DFT results

* zinc blende gallium(III) arsenide, Sn atom occupying a Ga lattice site adjacent to a missing Ga atom (SnGa–VGa), charge 0, spin 1, about Cs symmetry, nucleus: As with 3 Ga at 2.44 to 2.46 Å, with the most spin: r2SCAN on HSE06 geometries (remark: probably depends on the cell's size; the isotropic part lacks core polarization; in a test radical the isotropic part was over 25% off the all-electron value) A<sub>iso</sub>(⁷⁵As) 158 MHz, ⁷⁵As anisotropic hyperfine constant b (A∥ = a + 2b) 55.8 MHz